Simulation summary

When NF8Br (space group I-4) is calculated with r2SCAN+D4, the volume is 16.5 Å³ per atom.